First-principles data

compound; space group; system; functional; remark; result
ordered Cd0.5Hg0.5Se; P4/mmm, tetragonal; pressurized to 1 GPa; DFT-r2SCAN; -; D(E) averaged from about 0.4 eV below to about 0.4 eV above E_F 0.373 states/eV per atom
Cd3MgSe6Zn2; Cm, monoclinic; under biaxial strain of -1.5% in the (001) plane, other dimensions fixed; DFT-HSE06; -; computed band gap E_g 2.04 eV
Ca2MgAg4Ga3; P-4m2; -; DFT-r2SCAN; -; D(E) averaged from about 0.2 eV below to about 0.2 eV above E_F 0.445 states/eV per atom
Mn7Ni; Pmmm, orthorhombic; (001) plane strained biaxially by +4.5%; DFT-PBEsol; doubtful; "D(E) averaged from about 0.2 eV below to about 0.2 eV above E_F 1.284 states/eV per atom; electron spin polarization in an energy window around E_F 3.87 %; largest atomic spin magnetic moment 2.018 Bohr magnetons; elastic strain energy 26.40 meV/atom; average in-plane normal stress (+ tensile, − compressive) 8.271 GPa"
CSe; Pnma, orthorhombic; pressurized to 0.5 GPa; GW (G0W0 from HSE06); -; computed band gap E_g 5.45 eV
S4Se2SnTa2; P3m1, trigonal; -; rev-vdW-DF2; -; D(E) averaged from about 0.2 eV below to about 0.2 eV above E_F 0.778 states/eV per atom
Ag3Co4; R-3m, rhombohedral; uniaxially strained by +1.5% along [11-20]; DFT-r2SCAN; -; "cell parameter along the c axis 46.12 Å; crystal density 9.644 g/cc; nearest-neighbor distance averaged over all atoms 2.508 Å; shortest Ag nearest-neighbour distance 2.675 Å; distance from silver to the furthest atom in its first coordination sphere 2.972 Å; mean lateral strain ε_lat -0.501 %"
CaSe3Si; Pm-3m, cubic; -; DFT-PBEsol; -; "D(E) averaged from about 0.2 eV below to about 0.2 eV above E_F 0.423 states/eV per atom; VRH shear modulus G 27.24 GPa; E_VRH 71.40 GPa; C11 117.1 GPa; C12 35.67 GPa; C44 20.70 GPa"
Ta2Pd4Hg3; C2/m; -; MS-B86bl; -; average volume per atom 16.9 Å3/atom
C7H7NO2Se4; P2_1/c, monoclinic; keeping the C7H7NO2S4 lattice; r2SCAN+D3(BJ); -; m_h* (harmonic average over directions) 2.543 m_e
LaO6Sr2Ta; R-3, rhombohedral; keeping the Ba2LaTaO6 lattice; DFT-r2SCAN; -; computed minimum direct band gap 4.381 eV
AsIn4NP2; Pmm2, orthorhombic; -; PET-MAD-S 1.6 (machine-learned potential); -; "VRH shear modulus G 33.89 GPa; E_VRH 88.04 GPa; VRH Poisson's ratio 0.299; Vickers hardness H_V from an empirical formula 5.117 GPa; longitudinal sound velocity v_l (polycrystalline) 4.663 km s⁻¹; polycrystalline shear wave velocity 2.497 km s⁻¹"